crystal; symmetry; system; functional; result
V2PdNi3; P4/mmm; -; PBEsol; "elastic modulus C33 319.6 GPa; elastic modulus C44 121.7 GPa; νH 0.342; polycrystalline longitudinal sound velocity 6.049 km s⁻¹; polycrystalline shear wave velocity 2.962 km s⁻¹; Debye temperature derived from elastic moduli 434.7 K"
MoAu5; P2/m, no. 10; (001) biaxial strain, ε = +1.6%; PBEsol; net magnetic moment μ 0.00 μB per atom